Calculated properties

Se1 Zr1 in P4/nmm
functional: r²SCAN
electronic DOS in a window of about ±0.4 eV centered on the Fermi energy: 0.559 states/eV per atom

La6Sn3O2 in I4/mmm
functional: TM
electronic DOS in a window of about ±0.4 eV centered on the Fermi energy: 0.560 states/eV per atom